DFT results

YRu3B2 [P6/mmm] by DFT-PBEsol → net moment 0.0 μB per atom
GeSi3 [I-42d] by DFT (r2SCAN) → net moment 0.0 μB per atom